First-principles data

Formula	Case	Theory	Remark	Result
single Co adatom on 1.5% biaxially tensile-strained Ru(0001)	-	r²SCAN+rVV10	-	minimum adatom–Ru distance at the TS of the lowest-barrier hop 2.36 Å; perpendicular height at the transition state for the most favourable hop, referenced to the clean surface's highest atom 1.84 Å; Bader charge in the transition state (TS) of the easiest hop 0.21 e; Hirshfeld spin moment (absolute value) of the diffusing adatom at the top of the lowest hopping barrier 2.28 Bohr magnetons
low-density a-InGaZnO4 model with ρ = 4.75 g·cm⁻³	O atom (neighbours Ga at 1.83 Å (which has 3 O), Ga at 1.85 Å (4 O), In at 2.46 Å (5 O); 2.86 Å from the defect) at an O vacancy (charge +1; the missing O was bonded to 2 In, 1 Ga and 1 Zn; nearest metals Ga at 2.1 Å, In at 2.1 Å, Zn at 2.6 Å, In at 2.6 Å and Zn at 3.5 Å)	LAK on r²SCAN geometries	a learned potential made the glass; this form is never the stable one in HSE06	local s spin magnetization inside the PAW sphere 0.007 electrons; p-electron spin moment of the atom within its PAW sphere 0.080 electrons